First-principles data

bare Al(111), ordered monolayer of the carboxylic acid C13H26O2 (R-COOH → RCOO* + ½ H2, R = dodecyl), 4.15 molecules per nm², 2 per cell; BEEF-vdW on rev-vdW-DF2 geometries (remark: this kind of calculation missed its lab check; such changes were mostly too negative; a thicker slab binds a little more weakly); change in work function on coating -1.50 eV
bare Ni(111), ordered monolayer of the thiol C10H5F17S (R-SH → RS* + ½ H2, R = 1H,1H,2H,2H-perfluorodecyl), 3.21 molecules per nm², 1 per cell; r2SCAN+rVV10 on rev-vdW-DF2 geometries (remark: this kind of calculation missed its lab check; such changes were mostly too negative); change in work function on coating 0.06 eV